DFT results

monoclinic fergusonite-type HoNbO4 by r2SCAN → electronic permittivity 4.51, ionic permittivity 14.9, refractive index 2.12, birefringence 0.115, reflectance below the gap 0.129, electronic polarisability 9.36 Å³ per formula unit
HfPdAs (No. 189) by r2SCAN → rms displacement at 298 K (Hf, c) 0.072 Å, rms displacement at 298 K (Hf, perpendicular to c) 0.089 Å, rms displacement at 298 K (Pd, c) 0.100 Å, rms displacement at 298 K (Pd, perpendicular to c) 0.089 Å, rms displacement at 298 K (As, c) 0.078 Å, rms displacement at 298 K (As, perpendicular to c) 0.080 Å